DFT results

Within DFT (r2SCAN), BaTi2O5 [Pmmn] (remark: doubtful) is found to have an electron effective mass of 1.54 m_e.
Within DFT (LDA), ZnCdAl2Cl8 [P1] is found to have an electron effective mass of 0.67 m_e.
F₅GaKRb [Pmmm, no. 47] was studied in DFT-PBEsol, where its electron effective mass equals 0.58 m_e.
Cd₂HgTe₄Zn [I4̄, no. 82] was studied in MS-B86bl, where its electron effective mass equals 0.04 m_e.
Be₃O₅Zn₂ [R3m, no. 160] was studied in DFT-PBEsol, where its electron effective mass equals 0.50 m_e.
Within vdW-DF-cx, Na4BaAs2 [R-3m] is found to have an electron effective mass of 0.08 m_e.
AlGaSe₅ [I4̄, no. 82] was studied in hybrid DFT (HSE06) (remark: doubtful), where its electron effective mass equals 0.56 m_e.
Within hybrid DFT (HSE06), sodium tetraiodoaluminate [I4̄, no. 82] is found to have an electron effective mass of 0.44 m_e.
Within DFT (r2SCAN), CuGa₂LiS₃Se [P1, no. 1] is found to have an electron effective mass of 0.23 m_e.
InO₇TaY₂ [Ama2, no. 40] was studied in HLE17 (remark: doubtful), where its electron effective mass equals 1.52 m_e.
Bi₂F₂STe [P3m1, no. 156] was studied in optPBE-vdW, where its electron effective mass equals 0.47 m_e.
Within DFT (r2SCAN), MgPb₄Se₅ [R3m, no. 160] is found to have an electron effective mass of 0.87 m_e.
HfTeSe2S2 [P-1] was studied in DFT (LDA) (remark: doubtful), where its electron effective mass equals 0.13 m_e.
Within DFT-PBEsol, AuC₄K₃N₄ [R3c, no. 161] (remark: doubtful) is found to have an electron effective mass of 8.65 m_e.
Bi₂Ca₅O₂ [P4/mmm, no. 123] was studied in mBEEF, where its electron effective mass equals 0.21 m_e.
Within hybrid DFT (HSE06), nickel tantalate [C2/m, no. 12] is found to have an electron effective mass of 2.21 m_e.
Within DFT-PBEsol, Mg₄SSeTe₂ [P3m1, no. 156] is found to have an electron effective mass of 0.20 m_e.
AgAlTe₄Zn₂ [I4̄2m, no. 121] was studied in DFT-PBEsol, where its electron effective mass equals 0.09 m_e.
Within DFT (r2SCAN), GaIn₄P₄Sb [Imm2, no. 44] is found to have an electron effective mass of 0.06 m_e.
Within AM05, HfSr₂Te₄ [Pbam, no. 55] is found to have an electron effective mass of 0.40 m_e.
Within DFT (r2SCAN), BrCaCl₃InTl [Cm, no. 8] is found to have an electron effective mass of 0.61 m_e.
KMgAuSe2 [P2/c] was studied in optB88-vdW, where its electron effective mass equals 0.35 m_e.
CsRbSe₄Y₂ [P6̄m2, no. 187] was studied in hybrid DFT (HSE06), where its electron effective mass equals 0.51 m_e.
HfPtSe₆Zr [Cm, no. 8] was studied in rVV10 (remark: doubtful), where its electron effective mass equals 2.14 m_e.
Within DFT (r2SCAN), CsRbH2Cl4 [I422] is found to have an electron effective mass of 0.44 m_e.
AsCa₂Cd₂ClS₂ [Imm2, no. 44] was studied in r2SCAN+D3(BJ)-ATM, where its electron effective mass equals 0.21 m_e.
InGeS [R-3m] was studied in DFT (r2SCAN), where its electron effective mass equals 0.09 m_e.
Ca₃F₈Hg [Pm3̄m, no. 221] was studied in DFT-PBEsol, where its electron effective mass equals 0.64 m_e.
BrCl₅MnRb₂ [I4mm, no. 107] was studied in SCAN+rVV10, where its electron effective mass equals 0.96 m_e.
Ba₄InSb₄Tl₃ [Cm, no. 8] was studied in AK13 (remark: doubtful), where its electron effective mass equals 0.63 m_e.
Al₂GaInO₆ [Cm, no. 8] was studied in DFT (r2SCAN), where its electron effective mass equals 0.32 m_e.
Within DFT-PBEsol, F₇InSc₂ [Cmmm, no. 65] is found to have an electron effective mass of 2.37 m_e.